tetragonal Cu₂LaO₂Te₂Y [P4mm] by HSE06 with spin–orbit coupling -> undoped electrical conductivity over relaxation time along the a axis at 900 K 0.00010 ×10¹⁸ per Ω m s, undoped electrical conductivity over relaxation time along the c axis at 900 K 6.5e-05 ×10¹⁸ per Ω m s
tetragonal magnesium germanium diarsenide [I4̄2d] by HSE06 with spin–orbit coupling -> undoped electrical conductivity over relaxation time along the a axis at 900 K 0.00031 ×10¹⁸ per Ω m s, undoped electrical conductivity over relaxation time along the c axis at 900 K 0.00033 ×10¹⁸ per Ω m s
monoclinic SbSe₂ [C2/m] by HSE06 with spin–orbit coupling -> intrinsic conductivity normalised by the scattering time τ along the axis of highest σ at 600 K 0.00029 ×10¹⁸ per Ω m s, intrinsic conductivity normalised by the scattering time τ along the axis of highest σ at 900 K 0.021 ×10¹⁸ per Ω m s, second-largest eigenvalue of the σ/τ tensor at zero doping and 600 K 0.00025 ×10¹⁸ per Ω m s, second-largest eigenvalue of the σ/τ tensor at zero doping and 900 K 0.016 ×10¹⁸ per Ω m s, intrinsic conductivity per relaxation time σ/τ at 600 K along the least conductive axis 0.00011 ×10¹⁸ per Ω m s, intrinsic conductivity per relaxation time σ/τ at 900 K along the least conductive axis 0.0084 ×10¹⁸ per Ω m s
Cu2ZnSnSe3S [Cm] by r2SCAN with spin–orbit coupling (remark: The undoped crystal's own electrons and holes change the coefficient by 10 μV/K or more up to 10¹⁹ per cm³ at 300 K, up to 10²⁰ at 600 K and up to 10²⁰ at 900 K, and the second set's often at heavier doping and lower temperature too. Those values, of which some even have their sign reversed, hang on the gap, and on giving electrons and holes the same relaxation time. r2SCAN usually makes a gap too narrow. HSE06 gives these bands a gap of 0.68 eV) -> intrinsic conductivity normalised by the relaxation time τ at 300 K 0.37 ×10¹⁸ per Ω m s, intrinsic conductivity normalised by the relaxation time τ at 600 K 1.3 ×10¹⁸ per Ω m s, intrinsic conductivity normalised by the relaxation time τ at 900 K 3.1 ×10¹⁸ per Ω m s
monoclinic Bi₂STe₂ [P2₁/m] by HSE06 with spin–orbit coupling -> intrinsic conductivity normalised by the relaxation time τ at 300 K 0.14 ×10¹⁸ per Ω m s, intrinsic conductivity normalised by the relaxation time τ at 600 K 2.0 ×10¹⁸ per Ω m s, intrinsic conductivity normalised by the relaxation time τ at 900 K 6.5 ×10¹⁸ per Ω m s
tetragonal Cd₂Hg₂MgSe₅ [I4̄m2] by HSE06 with spin–orbit coupling -> undoped electrical conductivity over relaxation time along the a axis at 600 K 0.00089 ×10¹⁸ per Ω m s, undoped electrical conductivity over relaxation time along the a axis at 900 K 0.027 ×10¹⁸ per Ω m s, undoped electrical conductivity over relaxation time along the c axis at 600 K 0.00069 ×10¹⁸ per Ω m s, undoped electrical conductivity over relaxation time along the c axis at 900 K 0.020 ×10¹⁸ per Ω m s
orthorhombic NbRh₂Sb₂Y [Pmn2₁] by HSE06 with spin–orbit coupling -> intrinsic conductivity normalised by the relaxation time τ at 600 K 0.00015 ×10¹⁸ per Ω m s, intrinsic conductivity normalised by the relaxation time τ at 900 K 0.0093 ×10¹⁸ per Ω m s
tetragonal AgGaGeSe₄ [I4̄] by r2SCAN with spin–orbit coupling -> intrinsic conductivity normalised by the relaxation time τ at 900 K 0.00043 ×10¹⁸ per Ω m s
monoclinic sodium metathioantimonite [C2/c] by HSE06 with spin–orbit coupling -> intrinsic conductivity normalised by the scattering time τ along the axis of highest σ at 900 K 0.00094 ×10¹⁸ per Ω m s, second-largest eigenvalue of the σ/τ tensor at zero doping and 900 K 0.00077 ×10¹⁸ per Ω m s, intrinsic conductivity per relaxation time σ/τ at 900 K along the least conductive axis 0.00017 ×10¹⁸ per Ω m s
trigonal O₆PdTeZn [P3̄1c] by r2SCAN with spin–orbit coupling -> intrinsic conductivity normalised by the relaxation time τ at 900 K 0.00019 ×10¹⁸ per Ω m s
monoclinic La₂PdS₃ [C2/c] by HSE06 with spin–orbit coupling -> intrinsic conductivity normalised by the scattering time τ along the axis of highest σ at 900 K 0.00045 ×10¹⁸ per Ω m s, second-largest eigenvalue of the σ/τ tensor at zero doping and 900 K 0.00015 ×10¹⁸ per Ω m s, intrinsic conductivity per relaxation time σ/τ at 900 K along the least conductive axis 9.8e-05 ×10¹⁸ per Ω m s
tetragonal AgCuIn₂Te₄ [I4̄2m] by HSE06 with spin–orbit coupling -> undoped electrical conductivity over relaxation time along the a axis at 300 K 3.7e-05 ×10¹⁸ per Ω m s, undoped electrical conductivity over relaxation time along the a axis at 600 K 0.017 ×10¹⁸ per Ω m s, undoped electrical conductivity over relaxation time along the a axis at 900 K 0.17 ×10¹⁸ per Ω m s, undoped electrical conductivity over relaxation time along the c axis at 300 K 3.8e-05 ×10¹⁸ per Ω m s, undoped electrical conductivity over relaxation time along the c axis at 600 K 0.017 ×10¹⁸ per Ω m s, undoped electrical conductivity over relaxation time along the c axis at 900 K 0.17 ×10¹⁸ per Ω m s
CdSiSb2 [I-42d] by r2SCAN with spin–orbit coupling (remark: The undoped crystal's own electrons and holes change the coefficient by 10 μV/K or more up to 10¹⁹ per cm³ at 900 K, and the second set's often at heavier doping and lower temperature too. Those values hang on the gap, and on giving electrons and holes the same relaxation time. r2SCAN usually makes a gap too narrow. HSE06 gives these bands a gap of 0.84 eV) -> intrinsic conductivity normalised by the relaxation time τ at 300 K 2.7e-05 ×10¹⁸ per Ω m s, intrinsic conductivity normalised by the relaxation time τ at 600 K 0.012 ×10¹⁸ per Ω m s, intrinsic conductivity normalised by the relaxation time τ at 900 K 0.16 ×10¹⁸ per Ω m s
monoclinic HfMg₂N₄Ti [P2/m] by r2SCAN with spin–orbit coupling (remark: The undoped crystal's own electrons and holes change the coefficient by 10 μV/K or more up to 10¹⁸ per cm³ at 900 K, and the second set's often at heavier doping and lower temperature too. Those values hang on the gap, and on giving electrons and holes the same relaxation time. r2SCAN usually makes a gap too narrow. HSE06 gives these bands a gap of 1.54 eV) -> intrinsic conductivity normalised by the scattering time τ along the axis of highest σ at 600 K 0.0014 ×10¹⁸ per Ω m s, intrinsic conductivity normalised by the scattering time τ along the axis of highest σ at 900 K 0.051 ×10¹⁸ per Ω m s, second-largest eigenvalue of the σ/τ tensor at zero doping and 600 K 0.0013 ×10¹⁸ per Ω m s, second-largest eigenvalue of the σ/τ tensor at zero doping and 900 K 0.047 ×10¹⁸ per Ω m s, intrinsic conductivity per relaxation time σ/τ at 600 K along the least conductive axis 0.00074 ×10¹⁸ per Ω m s, intrinsic conductivity per relaxation time σ/τ at 900 K along the least conductive axis 0.031 ×10¹⁸ per Ω m s
Na2AuBi [Cmcm] by HSE06 with spin–orbit coupling -> intrinsic conductivity normalised by the relaxation time τ at 300 K 0.0023 ×10¹⁸ per Ω m s, intrinsic conductivity normalised by the relaxation time τ at 600 K 0.26 ×10¹⁸ per Ω m s, intrinsic conductivity normalised by the relaxation time τ at 900 K 1.6 ×10¹⁸ per Ω m s
AgCd2InSe4 [I-42m] by r2SCAN with spin–orbit coupling (remark: The undoped crystal's own electrons and holes change the coefficient by 10 μV/K or more up to 10¹⁹ per cm³ at 900 K, and the second set's often at heavier doping and lower temperature too. Those values hang on the gap, and on giving electrons and holes the same relaxation time. r2SCAN usually makes a gap too narrow. HSE06 gives these bands a gap of 1.13 eV) -> undoped electrical conductivity over relaxation time along the a axis at 600 K 0.0074 ×10¹⁸ per Ω m s, undoped electrical conductivity over relaxation time along the a axis at 900 K 0.11 ×10¹⁸ per Ω m s, undoped electrical conductivity over relaxation time along the c axis at 600 K 0.0079 ×10¹⁸ per Ω m s, undoped electrical conductivity over relaxation time along the c axis at 900 K 0.12 ×10¹⁸ per Ω m s